## CaV₃O₇ (Pnma)
r2SCAN+U results
isochoric specific heat at 298 K: 0.655 J/(g K)

## Sr3Mg2Cu2As4 (P-3m1)
r²SCAN results
isochoric specific heat at 298 K: 0.353 J/(g K)